First-principles data

Calculations on gaseous RuHF2 with PBE0-D3(BJ) yield a dipole moment of the molecule, μ of 0.56 D, an energy of the highest-lying occupied molecular orbital of -8.23 eV, a calculated ΔE$_{HOMO}$-LUMO of 4.41 eV, a zero point energy of 26.6 kJ/mol, a standard molar entropy at 298 K of 295 J/(mol K) and a harmonic IR peak position of the most intense band of 701 cm-1.
With GGA-PBEsol, we obtain for Rh on a lattice site (Rh$_{\mathrm{Ni}}$) in Ni [Fm-3m, No. 225] (remark: the same calculation in RPBE missed its lab check) a triply degenerate eigenvalue of the elastic dipole tensor (> 0 for dilatation of the crystal) of 5.8 eV.